Calculated properties

Formula & Space group & System & Theory & Remark & Result \\
\hline
TaWS3Te & P3m1 & +3% uniaxial strain along [1-100], other dimensions held & rVV10 & - & near-Fermi-level density of states (DOS, window half-width ≈ 0.2 eV) 0.483 states/eV per atom; strain energy 10.15 meV per atom; applied uniaxial stress (σ > 0 for tension) 4.942 GPa \\
LaRuC2 & Cmcm & - & SCAN & - & near-Fermi-level density of states (DOS, window half-width ≈ 0.2 eV) 0.548 states/eV per atom \\
CaCo2O6 & P-31m & +0.75% uniaxial strain along [11-20] & HSE06 & doubtful: the cells may be in different spin or electronic states, so their differences needn't come from the stated change & atomic volume 11 Å³ per atom \\
Hg2GeSiAs4 & I-4 & +2% uniaxial strain along [001] & r²SCAN & - & calculated energy band gap 0.0 eV \\
CO2 & Pa-3 & - & LDA & - & enthalpy of formation -1.4 eV/atom \\
ScAlSi2O7 & C2 & on the lattice of LuAlSi2O7 & SG4 & - & calculated energy band gap 4.3 eV \\
Sc6CoO12 & R-3 & - & HSE06 & - & magnetization M 0.2 μB per atom \\
NaAgCdSnS4 & I-4 & - & HSE06 & doubtful & hole eff. mass (directional harmonic avg.) 0.656 m_e \\